Compound	Case	Functional	Remark	Change on doping in the vacuum-level step (face with the higher vacuum level before doping minus face with the lower vacuum level before doping) [eV]
a free-standing (101) film of 6 cation layers cut from tetragonal (P42/nmc) HfO2	indexed on a 3.6 × 3.6 × 5.2 Å cell, with 2 H2O taken up on each face, doped with 1 Al for Hf and 1 interstitial H per 45 Å² cell, dopants in the second cation layer at the face with the lower vacuum level before doping	PBEsol on r2SCAN+rVV10 geometries	not checked against measurements; the doped film is only metastable; sensitive to the arrangement of H	-0.15